Computed values

| Compound | System | Functional | Angle of its flight from the normal (as the HfOS comes clear) [degrees] | Kinetic energy of its lateral motion (as the HfOS comes clear) [eV] | Kinetic energy of its rotation and vibration (as the HfOS comes clear) [eV] | Kinetic energy of the slab (as the HfOS comes clear) [eV] | Largest displacement in the slab (as the HfOS comes clear) [Å] |
|---|---|---|---|---|---|---|---|
| rearranged form of bare monoclinic HfO2(001), then modified (O replaced by S: 2.8 per nm²) | recoil ejection of HfS from the surface, kick along the outward normal to the group HfS as a whole with ligands that it shared with its neighbours, which has 4 Hf-O, 1 Hf-S and 1 S-Hf bonds to the surface and whose Hf lies 1.16 Å below the highest atom, 1.06 nm² cell at 0 K, one trajectory after a recoil of 18.43 eV | r²SCAN molecular dynamics | 41 | 1.05 | 0.32 | 2.88 | 0.96 |